r2SCAN meta-GGA predicts that GaCuIrMn [#216] has an intensity reflection coefficient at 450 nm of 59 %, an intensity reflection coefficient at 550 nm of 60 %, an intensity reflection coefficient at 633 nm of 55 % and an intensity reflection coefficient at 650 nm of 54 %. r2SCAN meta-GGA predicts that Ga$_{12}$RhMg$_6$ [#148] has an intensity reflection coefficient at 450 nm of 75 %, an intensity reflection coefficient at 550 nm of 76 %, an intensity reflection coefficient at 633 nm of 76 % and an intensity reflection coefficient at 650 nm of 77 %. r2SCAN meta-GGA predicts that Zr$_5$Si [#65] has an intensity reflection coefficient at 450 nm of 52 %, an intensity reflection coefficient at 550 nm of 57 %, an intensity reflection coefficient at 633 nm of 59 % and an intensity reflection coefficient at 650 nm of 59 %. r2SCAN meta-GGA gives Sn$_6$Ta$_6$Hf [#191] an intensity reflection coefficient at 450 nm of 48 %, an intensity reflection coefficient at 550 nm of 50 %, an intensity reflection coefficient at 633 nm of 53 % and an intensity reflection coefficient at 650 nm of 54 %. r2SCAN meta-GGA gives Ni$_6$Si$_2$B [#189] an intensity reflection coefficient at 450 nm of 48 %, an intensity reflection coefficient at 550 nm of 52 %, an intensity reflection coefficient at 633 nm of 51 % and an intensity reflection coefficient at 650 nm of 51 %. r2SCAN meta-GGA predicts that Pd$_2$Ca$_2$Ba [#12] has an intensity reflection coefficient at 450 nm of 41 %, an intensity reflection coefficient at 550 nm of 44 %, an intensity reflection coefficient at 633 nm of 52 % and an intensity reflection coefficient at 650 nm of 53 %. r2SCAN meta-GGA gives Y3Pt4Zn2 [C2/m] an intensity reflection coefficient at 450 nm of 48 %, an intensity reflection coefficient at 550 nm of 49 %, an intensity reflection coefficient at 633 nm of 53 % and an intensity reflection coefficient at 650 nm of 54 %. r2SCAN meta-GGA gives Ga$_3$PtCa$_2$ [#194] an intensity reflection coefficient at 450 nm of 52 %, an intensity reflection coefficient at 550 nm of 53 %, an intensity reflection coefficient at 633 nm of 58 % and an intensity reflection coefficient at 650 nm of 59 %. r2SCAN meta-GGA gives Cu$_9$Mg$_2$Y [#194] an intensity reflection coefficient at 450 nm of 61 %, an intensity reflection coefficient at 550 nm of 65 %, an intensity reflection coefficient at 633 nm of 76 % and an intensity reflection coefficient at 650 nm of 78 %. r2SCAN meta-GGA gives α-IrV [#65] an intensity reflection coefficient at 450 nm of 62 %, an intensity reflection coefficient at 550 nm of 61 %, an intensity reflection coefficient at 633 nm of 62 % and an intensity reflection coefficient at 650 nm of 62 %. r2SCAN meta-GGA predicts that Zr4In3 [P6/mmm] has an intensity reflection coefficient at 450 nm of 49 %, an intensity reflection coefficient at 550 nm of 53 %, an intensity reflection coefficient at 633 nm of 56 % and an intensity reflection coefficient at 650 nm of 56 %. r2SCAN meta-GGA predicts that CuZr$_4$Hf [#123] has an intensity reflection coefficient at 450 nm of 54 %, an intensity reflection coefficient at 550 nm of 55 %, an intensity reflection coefficient at 633 nm of 61 % and an intensity reflection coefficient at 650 nm of 62 %.